Calculated properties

| compound | symmetry | system | method | remark | result |
|---|---|---|---|---|---|
| MoHfTiC$_{3}$ | Imm2 | - | r2SCAN | - | density of states within about 0.2 eV of the Fermi energy 0.316 states/eV per atom; direction-averaged Drude plasma frequency 5.102 eV; direction-averaged ρλ 11.50 10⁻¹⁶ Ω m² |
| BTeF | Amm2 | - | PBEsol+D3(BJ) | doubtful: it relaxed to a cell whose proportions differ from the given one's by over 8% | average volume per atom 22 Å3/atom |
| Cu$_{2}$Zr$_{2}$GeSiSb$_{2}$ | P$\bar{4}$m2 | - | PET-MAD-S 1.6 (machine-learned potential) | without LO-TO splitting | maximum zone-center phonon frequency (no LO-TO splitting) 289 cm⁻¹ |
| MgNiS$_{2}$ | P$\bar{4}$m2 | - | rVV10 | - | volumetric mass density 3.180 g/cm^3; avg. NN distance r$_{NN}$ 2.363 Å; unit cell dimension a 4.352 Å; cell parameter along the c axis 4.055 Å; average Mg-site bond length (4 nearest neighbors) 2.363 Å |
| PbSi$_{7}$C$_{2}$Ge$_{6}$ | Imm2 | +1.6% uniaxial strain along [001], other dimensions held | PBEsol | - | lowest optical-branch frequency at the BZ center (negative for an imaginary mode) 20.86 cm⁻¹ |
| CoLuH$_{6}$ | R$\bar{3}$m | +1.5% biaxial strain in the (0001) plane | WC | - | computed minimum direct band gap 1.874 eV |
| MoW$_{2}$Ta | Immm | at 8 GPa | r2SCAN+D3(BJ)-ATM+SOC | - | average volume per atom 16 Å3/atom |
| LaGe$_{2}$NbO$_{8}$ | I$\bar{4}$m2 | - | WC | - | computed minimum direct band gap 2.583 eV |
| Bi$_{4}$TeSO$_{12}$ | C222 | - | PBEsol | - | average volume per atom 14 Å3/atom |
| GaInAg$_{2}$Se$_{2}$Te$_{2}$ | C2 | +2% biaxial strain in the (001) plane | r2SCAN | - | computed bandgap energy 0.6 eV |
| InHg$_{2}$CuS$_{4}$ | Cm | - | MACE-MPA-0 (machine-learned potential) | - | compression modulus 50 GPa |
| Si$_{7}$C | P$\bar{4}$m2 | at 5 GPa | rMS-RPBEl | - | computed bandgap energy 0.0 eV |